Q: What does PBEsol on HSE06 geometries give for the (Au_Si + Se_Si) complex in diamond cubic elemental silicon (charge +1, spin 1, about C3v symmetry, nucleus: Se with 3 Si at 2.42 to 2.43 Å and 1 Au at 2.74 Å, part of the defect, 2.74 Å from the atom with the most spin) (remark: the ground state is unsure; the isotropic part lacks core polarization; in a test radical the isotropic part was over 25% off the all-electron value)?
A: The isotropic ⁷⁷Se hyperfine coupling constant is -10.1 MHz and the axial part b of the ⁷⁷Se hyperfine interaction (A∥ = a_iso + 2b) is -2.07 MHz.

Q: What does rev-vdW-DF2 on r²SCAN+rVV10 geometries give for the reaction P=O + H2 → P(H)-OH of one molecule with one P=O bond in PSG with a cation fraction P/(P + Si) of 1/9 (model Si32P4O74) (for a typical P=O bond of 1.45 Å, d(P–O) = 1.45, 1.57, 1.58, 1.58 Å at the attacked P, doubly bonded O coordinated to 1 P) (remark: the same calculation in r2SCAN+rVV10 missed its lab check on reaction energies; the glass is a bond-switching model)?
A: The E(product) − E(empty glass) − E(free molecule) is 0.55 eV.

Q: What does hybrid DFT (HSE06) give for an In-vacancy defect near the interface of pseudomorphically strained In0.5Ga0.5As on InP(001) (5.1 Å into the In0.5Ga0.5As from interface 1, site bonded to 4 As) (remark: one site in one model; the defect moves or rebonds away from this site; not converged with the cell's size; this method missed its lab check)?
A: The +3/+1 trap level above the In0.5Ga0.5As valence band edge is 0.02 eV, the depth of the (+3/+1) level below the In0.5Ga0.5As conduction band minimum is 0.49 eV, the +3/+1 trap level above the InP valence band edge is 0.48 eV, the depth of the (+3/+1) level below the InP conduction band minimum is 0.84 eV, the +1/-2 trap level above the In0.5Ga0.5As valence band edge is 0.49 eV and the depth of the (+1/-2) level below the In0.5Ga0.5As conduction band minimum is 0.03 eV.

Task: estimate the RPBE//rev-vdW-DF2 result for the surface reaction CpAl(CH3CH(CH2)CH3)2(ads) → Al(CH3CH(CH2)CH3)2(ads) + Cp(ads) on Al/Ir-terminated IrAl(110) (remark: an adsorbate's ring lies on the surface, and has nearly left its metal).
Answer: reaction barrier measured from the adsorbed reactant 0.42 eV